Simulation summary

With SevenNet-l3i5 (machine-learned potential), we obtain for Ba2ZrPbO6 (P4/mmm) an enthalpy of formation of -2.46 eV atom⁻¹. Calculations on orthorhombic intermetallic TmTb2Co3Al8 (Immm, #71) with DFT (PBE) yield an enthalpy of formation of -0.45 eV atom⁻¹. Calculations on Nb3AlC2 (P63/mmc) with DFT (PBEsol) yield an enthalpy of formation of -0.65 eV atom⁻¹. With PBE+D3(BJ), we obtain for orthorhombic AlB3As4 (Imm2, #44) an enthalpy of formation of 0.56 eV atom⁻¹.